Calculated properties

HgZn5Se6 (space group P3m1) / HSE06 / computed E_gap: 1.3 eV
Ti5NbC3 (space group P31m) / GGA-PBEsol / electronic DOS in a window of about ±0.2 eV centered on the Fermi energy: 0.862 states/eV per atom
Fe2Al3 (space group P-3m1) / optB88-vdW (remark: not the ground state; doubtful: it includes the strain energy of another functional's geometry) / heat of formation: -0.3 eV per atom
Ta2GaB (space group P63/mmc) / N12 / atomic volume: 15 Å3/atom